Simulation summary

zinc blende ZnO with Ce on 4.17% of the cation sites and compensating vacancies on 4.17% of the cation sites (stress-free, one quasi-random Zn44Ce2O48 cell) was studied in r2SCAN+rVV10, where its Bader charge of Zn (average) equals 1.28 e, its Bader charge of Ce (average) equals 2.36 e and its Bader charge of O (average) equals -1.27 e.